Calculated properties

BaGdFe<sub>2</sub>O<sub>5</sub> in Pmma | r2SCAN+U | density: 6.78 g/cm³
LaRh<sub>3</sub>Be<sub>2</sub> in P6/mmm | r2SCAN | density: 8.79 g/cm³ | energy above competing phases: -18 meV/atom | cohesive energy: 5.34 eV/atom | states at Fermi level: 0.42 per eV per atom
ZnHfS<sub>3</sub> in P3m1 | r2SCAN+rVV10 | density: 5.22 g/cm³ | energy above competing phases: 121 meV/atom | cohesive energy: 4.87 eV/atom
Ce<sub>2</sub>RhIn<sub>8</sub> in P4/mmm | PBE | density: 7.91 g/cm³ | energy above competing phases: -3 meV/atom | cohesive energy: 3.43 eV/atom | states at Fermi level: 1.30 per eV per atom
CuSnF3 in R3m | rev-vdW-DF2 | density: 5.40 g/cm³ | energy above competing phases: 216 meV/atom
Gd<sub>6</sub>SiS<sub>7</sub> in R3 | r2SCAN | density: 6.57 g/cm³ | energy above competing phases: 55 meV/atom | cohesive energy: 5.63 eV/atom
Cm<sub>2</sub>Ti<sub>2</sub>O<sub>7</sub> in Fd-3m | r2SCAN | density: 8.57 g/cm³ | cohesive energy: 6.83 eV/atom
Li3GaO3 in Pm-3m | r2SCAN+rVV10 | density: 3.65 g/cm³ | cohesive energy: 4.38 eV/atom
C<sub>4</sub>O<sub>2</sub>NCl<sub>3</sub> in P2<sub>1</sub> | r2SCAN+D4 | density: 1.80 g/cm³ | energy above competing phases: 268 meV/atom
BaThTi<sub>2</sub>O<sub>6</sub> in P-1 | r2SCAN+U | density: 7.15 g/cm³
Ge3N4 in I-43d | r2SCAN | density: 5.77 g/cm³ | energy above competing phases: 58 meV/atom | cohesive energy: 4.50 eV/atom; vs experimental value: Ge3N4 (phase not stated): density = 5.25 g/cm³ (300 K)
UAsTe in P4/nmm | r2SCAN | density: 9.29 g/cm³ | energy above competing phases: 8 meV/atom | cohesive energy: 4.54 eV/atom | states at Fermi level: 0.78 per eV per atom; vs experimental value: UAsTe (UGeTe type, I4/mmm): density = 9.836 g/cm³ (X-ray diffraction)